Computed values

[PBEsol] BaIrIn2 (space group R3m): bulk modulus = 57 GPa
[HISS] Mg3ZnO4 (space group No. 129): theoretical band gap = 5.56 eV
[r²SCAN] Ni8In2Bi (space group No. 123), neutral antisite nickel on the indium sublattice, 44-atom cell: mean outward shift of the defect site's first shell of neighbours = -0.110 Å, largest shift of a host atom = 0.149 Å
[HSE06] Y3Sc3In2N8 (space group No. 10), nitrogen-site phosphorus (next to 1 In, 2 Sc and 3 Y), 1 in 16: substitution energy = 2.36 eV
[HSE06+D3] ScAgP2Se6 (space group No. 163), free-standing 2D crystal, 1 layer: mean distance to the nearest neighbour = 2.312 Å, height between the outermost atoms = 3.515 Å, lattice constant a = 6.477 Å
[HSEsol] Ni5PbAs (space group No. 123): theoretical band gap = 0.00 eV
[PBEsol] La2AgCu (010) surface (space group No. 31), 15.0 Å film: work function = 2.57 eV
[r²SCAN] Cs2ZnSnTe2Se2 (space group C2): hole mass (harmonic mean over directions) = 0.673 m_e, shear modulus (Hill average) = 10.08 GPa, Young's modulus (Hill average) = 25.61 GPa, energy of mixing from Cs2ZnSnTe4 and Cs2ZnSnSe4 in the I-42m structure = 14.61 meV/atom, Poisson's ratio (Hill average) = 0.270, longitudinal speed of sound in a polycrystal = 2.544 km/s
[PBEsol] Be2CuGaTe4 (space group I-42m), Zn substituting for Cu, 1 in 4: theoretical widest gap near the Fermi level = 0.611 eV, theoretical gap between filled and empty levels = 0.000 eV
[MACE-MPA-0 (machine-learned potential)] Ca4RhAu3 (space group No. 166): lowest optical phonon at the zone centre (negative if imaginary) = 43.12 cm⁻¹
[HSE06] K3Cl2I (11-20) surface (space group No. 164), 4.6 Å film: electron affinity = 1.39 eV
[rSCAN] CuAgIn4Sb2Se4 (space group C222) (remark: doubtful: it includes the strain energy of another functional's geometry): formation energy = -0.40 eV/atom